{"compound": "freestanding (001)-oriented HfO2 thin film 6 cation layers thick, cut from the ferroelectric orthorhombic Pca2_1 phase", "system": "polar axis c, 1×2 cell, with 2 × (OH⁻ added on the positive face and H⁺ added on the negative face), doped with 1 Si for Hf per 52 Å² cell, dopants in the middle layers", "method": "r²SCAN+rVV10", "remark": "not checked against measurements; sensitive to the arrangement of H; its sign can depend on which middle layer the dopants took", "ΔE_vac(doped) − ΔE_vac(undoped) with ΔE_vac taken as positive minus negative polar face [eV]": 1.03}
{"compound": "*MoOF3 → *MoF3 + *O over Mo(111)", "method": "harmonic transition-state theory on rev-vdW-DF2", "remark": "this method missed its lab check on barriers", "200 °C forward rate constant, log10(k/s⁻¹)": 5.6, "300 °C forward rate constant, log10(k/s⁻¹)": 6.8, "400 °C forward rate constant, log10(k/s⁻¹)": 7.7, "lg(k_rev/s⁻¹) at 300 °C, site-normalised, unit coverages": 3.2}